Calculated properties

Compound	Space group	Case	Theory	Remark	Result
PtAg5	C2/m	-	PET-OMAD-S (machine-learned potential)	-	ΔEf 0.01 eV per atom
AgTlSn2Cl6	No. 1	Pb-on-Sn substitution (3-fold site), 1/6 substitution	GGA-PBEsol	-	calculated maximum gap around the Fermi energy 2.479 eV; calculated E_LUMO − E_HOMO 2.479 eV
LiRhSe2	No. 164	neutral interstitial Ar, 36-atom supercell, referenced to the pure elements	rVV10	-	defect formation enthalpy ΔHf 4.32 eV
W2Rh3Zn	No. 123	neutral Zn-on-Rh antisite defect (next to 4 Rh, 4 W and 4 Zn), 24-atom supercell	SOGGA	-	average DOS within approximately ±0.4 eV of the Fermi level 0.503 states/eV per atom
YHOS	P21/m	(010) surface, 3.9 Å film	GGA-PBEsol	-	valence band maximum below the vacuum level 5.19 eV
Hf3Nb4C2N5	No. 1	P-on-N substitution (site 3 of 5), 1/10 substitution	r²SCAN	doubtful: two programs disagree under PBEsol	substitutional energy 3.22 eV
Hf2Zr3C5	C2/m	(100) surface, 9.5 Å film	SevenNet-0 (machine-learned potential)	-	surface energy 3.46 J m-2
NbCo5(100) surface	No. 65	film 7.1 angstroms in thickness	HSE	-	work function Φ 4.26 eV